Simulation summary

When BaMg2Si2O7 (Cmcm) is calculated with DFT-HSE06, the bulk modulus calculated with the HSE06 hybrid functional is 90 GPa, the modulus of rigidity from HSE06 is 35 GPa and the modulus of elasticity (HSE06) is 93 GPa.